DFT results

Formula, System, Method, Remark, Result
reaction Mo((CH3)3CN)2(N(CH3)2)2* → Mo((CH3)3CN)2(N(CH3)2)* + N(CH3)2* on Mo(110) precovered with 24.0 B per nm², slab cell with a surface area of 1.75 nm², harmonic transition-state theory on r2SCAN+rVV10//rev-vdW-DF2, "the same calculation in rev-vdW-DF2 missed its lab check on clean surfaces' barriers; the search may have missed a lower arrangement of the layer; may be too fast, as any rise to the separated fragments isn't counted", "log10(k_1/s⁻¹), forward step, T = 200 °C 7.8; log10(k_1/s⁻¹), forward step, T = 300 °C 8.7; log10(k_1/s⁻¹), forward step, T = 400 °C 9.4; log10 of the reactive uptake coefficient per gas-surface collision at T = 300 °C 0.0"
the reaction C2H5* → CH3* + CH2* on Ru(10-11), -, harmonic transition-state theory on optB88-vdW//rev-vdW-DF2, the same calculation in rev-vdW-DF2 missed its lab check on barriers, "log10(k_1/s⁻¹), forward step, T = 200 °C 3.8; log10(k_1/s⁻¹), forward step, T = 300 °C 5.5; log10(k_1/s⁻¹), forward step, T = 400 °C 6.6; log10 k_b (s⁻¹ per site, unit coverages) at 300 °C 0.8"